DFT results

According to DFT-PBE, Rh2LiAuPb8 in P422 (remark: doubtful: it includes the strain energy of another functional's geometry) has an E_mix (ref. RhAuPb4 and RhLiPb4, both I422) of 3.193 meV/atom.